| compound | case | theory | remark | share of the conduction band minimum on layer 1 from the bottom [%] | share of the conduction band minimum on layer 2 from the bottom [%] | share of the conduction band minimum on layer 3 from the bottom [%] | share of the conduction band minimum on layer 4 from the bottom [%] |
|---|---|---|---|---|---|---|---|
| 4-layer stack of BN in Ab Ba Ab Ba stacking | stacking listed bottom to top, anions in uppercase | HSE06 on r²SCAN+rVV10 geometries | not checked against measurements | 12 | 38 | 38 | 12 |